Simulation summary

the transition state in the aqueous oxidation of the Si-H bond of Si(SiH3)3-H (a cluster model of silicon) by H2O2 with HCl, 3 further explicit waters, etchant at 1 mol/L, its parts already together, one-step oxidation; at this point: Si-O forms, H-O forms, Si-H breaks, O-O breaks and H transfer
functional: ωB97M-V/SMD//B3LYP-D4
remark: probably too high, as this functional overestimates saddles with a long O-O bond
Si-H Wiberg bond order (bond to the leaving group): 0.68
intrinsic atomic orbital charge on the central Si: 0.05 e
intrinsic atomic orbital charge on the leaving H: -0.01 e
Si-O Wiberg bond order (forming bond): 0.11